First-principles data

HfO$_{2}$ (Pca2$_{1}$, #29), Ti substitutional on Hf next to an O vacancy defect, charge -2, spin 1, on the O site with 4 Hf at a mean 2.18 Å, about C1 symmetry, nucleus: Hf with 6 O at 2.06 to 2.32 Å, 3.32 Å from the atom with the most spin
functional: r2SCAN on HSE06 geometries
remark: hardly checked against measurements for such a metal; the electron may be partly the host's own; the isotropic part lacks core polarization
isotropic ¹⁷⁷Hf hyperfine coupling a: -6.84 MHz
axial ¹⁷⁷Hf hyperfine coupling b (A∥ = a + 2b): 0.46 MHz